Calculated properties

| crystal | case | functional | remark | pair binding energy (energy cost of separating the pair) for (Ti_Hf–Vac_Hf)[4-] from Ti_Hf[0] + Vac_Hf[4-] [eV] |
|---|---|---|---|---|
| ferroelectric orthorhombic HfO₂ | complex of a titanium-on-hafnium substitution and a hafnium vacancy defect (Ti_Hf–Vac_Hf) | PBE0 | Ti_Hf–v_Hf(-4) may not be converged; Ti_Hf–v_Hf can rearrange into a lower defect; v_Hf(-4) may not be converged; v_Hf can rearrange into a lower defect | 0.55 |